{"formula": "surface reaction RuH* + H* = Ru* + H2* on the (0001) facet of Ru", "xc": "r2SCAN+rVV10//rev-vdW-DF2", "remark": "this method puts whole depositions too far uphill", "surface reaction energy ΔE, each adsorbate in its own cell [eV]": 0.52}
{"formula": "amorphous Si3N4", "case": "reaction Si-N + HF → Si-F + H-N of one molecule with one Si-N bond, lowest found in a search over such bonds", "xc": "rev-vdW-DF2 on r2SCAN+rVV10 geometries", "remark": "the same calculation in r2SCAN+rVV10 missed its lab check on reaction energies; a learned potential made the glass; the attacked bond doesn't fully break", "overall reaction energy from the free gas molecule and guest-free glass to the product (negative if downhill) [eV]": -1.76}
{"formula": "amorphous SiO2 with 4.1 OH per nm²", "case": "reaction [C4H9O3P]H* + Hf(MeCp)2Me(OMe) → [C4H9O3P]Hf(MeCp)2(OMe)* + CH4 (Hf(MeCp)2Me(OMe) = methoxo(methyl)bis(methylcyclopentadienyl)hafnium) at a full inhibitor layer of butylphosphonic acid (bound by BuPO3H2 + OH* → PC4H10O3* + H2O; 3.4 per nm²), 1.45 nm² cell", "xc": "HSE06-D3(BJ)//r2SCAN+rVV10", "remark": "not checked against measurements; a spectator ligand has slipped on or left its metal; one patch of a glass that a learned potential made; the separated products may be too high; the slab has a lower form", "ΔE_r for non-interacting reactants going to non-interacting products [eV]": -1.13}
{"formula": "bond-breaking step that turns adsorbed CH3CHCHC into adsorbed CH2CHCHC plus hydrogen adatom on N/Ti-terminated TiN(100)", "xc": "RPBE//rev-vdW-DF2", "remark": "not checked against measurements", "surface reaction energy ΔE, each adsorbate in its own cell [eV]": 0.74}
{"formula": "the reaction OH* → H* + O* on Al-terminated Al3Ta(110)", "xc": "optB88-vdW//rev-vdW-DF2", "remark": "not checked against measurements", "surface reaction energy ΔE, each adsorbate in its own cell [eV]": -0.13}
{"formula": "*CH3C(CH3)NH → *CH3C(CH3)N + *H over W(110)", "xc": "RPBE//rev-vdW-DF2", "remark": "not checked against measurements", "surface reaction energy ΔE, each adsorbate in its own cell [eV]": -1.08}
{"formula": "Si(111):H with one H per top Si", "case": "etch step (*Si)2SiBr2 + Br2(g) → (*Si)SiBr3 + *SiBr (Br2 breaking the Si-Si back bond; once the site has reacted with 1 HBr), 1.15 nm² cell", "xc": "r2SCAN+rVV10", "remark": "not checked against measurements; a ligand bridges two atoms, which the equation doesn't show; other bonds change too", "product energy with respect to the separated reactants [eV]": 0.12}
{"formula": "amorphous HfO2 with 6.7 OH/nm²", "case": "reaction HfCpCl3 → Hf(C5H5)Cl2* + Cl* (HfCpCl3 = trichloro(cyclopentadienyl)hafnium), 1.19 nm² cell", "xc": "r2SCAN+rVV10", "remark": "not checked against measurements; one patch of a glass that a learned potential made", "reaction energy before product desorption, relative to the separated reactants [eV]": -2.12}
{"formula": "the reaction dmap* → CH3N(CH3)CH2C(CH3)O* + H* on Al/Ni-terminated NiAl(110)", "case": "dmap: 1-dimethylamino-2-propoxide", "xc": "optB88-vdW//rev-vdW-DF2", "remark": "not checked against measurements", "surface reaction energy ΔE, each adsorbate in its own cell [eV]": 0.65}
{"formula": "the reaction CHCHCHC* → CHCHCH* + C* on Si-terminated C54-TiSi2(111)", "xc": "rev-vdW-DF2", "remark": "not checked against measurements; the surface itself rearranges", "surface reaction energy ΔE, each adsorbate in its own cell [eV]": -0.16}
{"formula": "molybdenum (110) surface with half a monolayer of oxygen adsorbed in three-fold hollows in a (2×1) pattern", "case": "reaction Si2Cl6 → SiCl3* + SiCl3* (dissociative adsorption; SiCl3 = trichlorosilyl), 1.12 nm² cell", "xc": "rev-vdW-DF2//r2SCAN+rVV10", "remark": "not checked against measurements", "E_rxn (product vs. separated reactants) [eV]": -1.36}
{"formula": "CH2CHCHCH2* + O* -> CH2CHCCH2* + OH* on Rh (111)", "xc": "optB88-vdW//rev-vdW-DF2", "remark": "not checked against measurements", "surface reaction energy ΔE, each adsorbate in its own cell [eV]": 0.31}
{"formula": "clean Cu(110)", "case": "reaction aniline → C6H6N* + H* (by C-H scission), 1.08 nm² cell", "xc": "rev-vdW-DF2//r2SCAN+rVV10", "remark": "not checked against measurements", "reaction energy before product desorption, relative to the separated reactants [eV]": -0.59}
{"formula": "bond-breaking step that turns adsorbed CH3CNCH2 into adsorbed CH3CNCH plus hydrogen adatom on Al/Ir-terminated IrAl(110)", "xc": "RPBE//rev-vdW-DF2", "remark": "not checked against measurements", "surface reaction energy ΔE, each adsorbate in its own cell [eV]": -0.62}
{"formula": "decomposition of adsorbed CHNH to adsorbed CNH and adsorbed H on silicon-terminated HfSi(210) (indexed with b < c < a)", "xc": "rev-vdW-DF2", "remark": "not checked against measurements", "surface reaction energy ΔE, each adsorbate in its own cell [eV]": 0.38}
{"formula": "the reaction CC(O)O* → CO2* + C* on Ir(211)", "xc": "r2SCAN+rVV10//rev-vdW-DF2", "remark": "not checked against measurements", "surface reaction energy ΔE, each adsorbate in its own cell [eV]": -0.02}
{"formula": "reaction AlH(N(CH3)2)2* → AlH(N(CH3)2)* + N(CH3)2* on Al/Sc-terminated Al3Sc(111)", "xc": "r2SCAN+rVV10//rev-vdW-DF2", "remark": "this method puts whole depositions too far uphill", "surface reaction energy ΔE, each adsorbate in its own cell [eV]": 0.18}
{"formula": "the reaction Mo(OH)Cl4* → MoOCl4* + H* on Mo/N-terminated β-Mo2N(001)", "xc": "rev-vdW-DF2", "remark": "this method puts whole depositions too far uphill", "surface reaction energy ΔE, each adsorbate in its own cell [eV]": -0.46}
{"formula": "surface step cyclo[CH(SiH)CHCHCHCH]* → (Cp)* + SiH* on the Ru/Si-terminated CsCl-type RuSi(110) surface", "xc": "rev-vdW-DF2", "remark": "not checked against measurements", "surface reaction energy ΔE, each adsorbate in its own cell [eV]": 0.53}
{"formula": "amorphous Al2O3 with 7.2 OH/nm²", "case": "reaction O-H* + MoO2Cl2 → O-MoO2Cl* + HCl at a full inhibitor layer of ethanethiol (bound by EtSH + OH* → C2H5S* + H2O; 4.5 per nm²), 1.11 nm² cell", "xc": "rev-vdW-DF2//r2SCAN+rVV10", "remark": "not checked against measurements; one patch of a glass that a learned potential made; the slab has a lower form", "reaction energy before product desorption, relative to the separated reactants [eV]": -0.10}
{"formula": "conversion of Pt(CH3)2* + H* into Pt(CH3)* + CH4* on the Si-terminated PtSi(011) slab (bulk cell with b < a < c)", "xc": "rev-vdW-DF2", "remark": "this method puts whole depositions too far uphill; a pose with a barely broken bond is lower", "surface reaction energy ΔE, each adsorbate in its own cell [eV]": 0.22}
{"formula": "CH3NH2_ads → CH2NH2_ads + H_ads on silicon-terminated tetragonal WSi2(112)", "xc": "r2SCAN+rVV10//rev-vdW-DF2", "remark": "not checked against measurements", "surface reaction energy ΔE, each adsorbate in its own cell [eV]": -0.05}
{"formula": "the reaction SiCl2SiCl3* → SiCl3* + SiCl2* on Si-terminated TiSi(210) (axes b < c < a)", "xc": "RPBE//rev-vdW-DF2", "remark": "not checked against measurements", "surface reaction energy ΔE, each adsorbate in its own cell [eV]": -0.27}
{"formula": "clean Si(001)-2×1, with its top layer of Ge", "case": "reaction Pb (adatom) + Ge (top layer) → Pb (top layer) + Ge (adatom) (an adatom's exchange into the top layer), 2.36 nm² cell", "xc": "HSE06-D3(BJ)//r2SCAN+rVV10", "remark": "not checked against measurements", "reaction energy [eV]": 0.76, "ΔE_rxn, product at the best site found [eV]": 0.35}
{"formula": "cyclo[CH(SiH2)CHCHCHCH]* → (Cp)* + SiH2* on RhSi(011) (Si termination, structure type MnP, b < a < c)", "xc": "r2SCAN+rVV10//rev-vdW-DF2", "remark": "not checked against measurements", "surface reaction energy ΔE, each adsorbate in its own cell [eV]": 0.71}
{"formula": "reaction Al(CH3CH(CH2)CH3)3Br* + TiBr3* → Al(CH3CH(CH2)CH3)2Br* + Ti(CH3CH(CH2)CH3)Br3* on Al-terminated γ-TiAl(110)", "xc": "rev-vdW-DF2", "remark": "this method puts whole depositions too far uphill", "surface reaction energy ΔE, each adsorbate in its own cell [eV]": -0.54}
{"formula": "SiH2Cl2_ads → SiHCl2_ads + H_ads on silicon-terminated Mo3Si(110)", "xc": "optB88-vdW//rev-vdW-DF2", "remark": "not checked against measurements", "surface reaction energy ΔE, each adsorbate in its own cell [eV]": 0.22}
{"formula": "clean InN(11-20)", "case": "reaction Be (adatom) + In (top layer) → Be (top layer) + In (adatom) (an adatom's exchange into the top layer), 1.40 nm² cell", "xc": "HSE06-D3(BJ)//r2SCAN+rVV10", "remark": "not checked against measurements", "reaction energy [eV]": -1.82, "ΔE_rxn, product at the best site found [eV]": -2.20}